Simulation summary

With DFT-r2SCAN, we obtain for an O atom (bonded to 1 In, 1 Ga and 2 Zn; 3.68 Å from the defect) at an O vacancy holding one H (charge +1; as H on metal; the missing O was bonded to 2 In and 1 Zn; nearest metals In at 2.1 Å, In at 2.1 Å, Zn at 2.3 Å, Ga at 2.9 Å and Zn at 3.1 Å) in amorphous form of InGaZnO4 (remark: not checked against measurements; a learned potential made the glass; the structure isn't a minimum in HSE06; without the cell's charged background, about 0.2 eV higher per unit of positive charge; with the core hole its sign may differ) an initial-state oxygen 1s core-electron binding energy minus its mean value in the film without defects of -0.38 eV and an initial-state O 1s core-level shift (CLS) from the same atom's binding energy in the pristine structure of 0.11 eV.

With HSE06-D3(BJ)//r2SCAN+rVV10, we obtain for the reaction HfCl4 → HfCl3* + Cl* (opening one of the surface's Si-O bonds) on a-SiO2 with 4.1 F/nm² (1.45 nm² supercell) (remark: not checked against measurements; one patch of a glass that a learned potential made; the slab has a lower form) a final-state energy with products adsorbed, relative to reactants at infinite separation of -0.78 eV.